Calculated properties

GeP (R3m)
functional: rVV10
near-Fermi-level density of states (DOS, window half-width ≈ 0.2 eV): 0.072 states/eV per atom

Sc₂InAlN₄ (Cmmm), Mg replacing Al (Mg_Al), 1 in 6
functional: r²SCAN
lattice parameter a: 6.290 Å
length of lattice vector b: 8.945 Å
unit cell dimension c: 3.138 Å
average bond length at the dopant site (6 nearest neighbors): 2.236 Å
volumetric strain based on volume per atom: 0.842 %

Co₂Al₅ (P6₃/mmc), Ga replacing Co (Ga_Co) (12-fold site), 1 in 8
functional: PBEsol
substitution energy: 2.50 eV

Ti₃TaSn₂ (P3̄m1), (101̄0) slab, 8.1 Å film
functional: HSE06
calculated band gap E_g: 0.00 eV

alpha-PbO2-type SnO2 (Pbcn), Au substituting for Sn, 25% Au
functional: HSE06
lattice parameter a: 4.679 Å
length of lattice vector b: 5.666 Å
unit cell dimension c: 5.344 Å
average bond length at the dopant site (6 nearest neighbors): 2.076 Å
volumetric strain based on volume per atom: -0.015 %

Cu₂ZnSiS₃Se (Cm), (010) slab, 11.1 Å film
functional: r²SCAN+D3(BJ)
E_vac − E_CBM: 3.86 eV

Y2AgCu4Ga3 (C222), Sn substituting for Ga (4-fold site), 1 in 9
functional: LDA
remark: doubtful: it includes the strain energy of another functional's geometry
substitution energy: 0.01 eV

CuAg₃Bi₂O₆ (Pc)
functional: PBEsol
formation energy: -0.61 eV/atom